Computed values

When FeRhPt2 in P4/mmm is calculated with DFT (r2SCAN), the magnetic moment is 1.27 μB/atom. We ran r2SCAN+U on Co₃La₂BaO₉ in Cm and found that its magnetic moment is 0.00 μB/atom. We ran DFT (r2SCAN) on ScZrNi in Cm and found that its magnetic moment is 0.15 μB/atom. When VRh2Pt in Ama2 is calculated with DFT (r2SCAN), the magnetic moment is 0.00 μB/atom. When Ga₃CoTi₄ in Pmm2 is calculated with DFT (r2SCAN), the magnetic moment is 0.00 μB/atom. We ran DFT (r2SCAN) on AgVS2 in P-6m2 and found that its magnetic moment is 0.00 μB/atom. When PaLiKS₃ in Cmcm is calculated with DFT (r2SCAN), the magnetic moment is 0.00 μB/atom. We ran r2SCAN+U on MnZn₂K₃F₉ in P4/mmm and found that its magnetic moment is 0.00 μB/atom.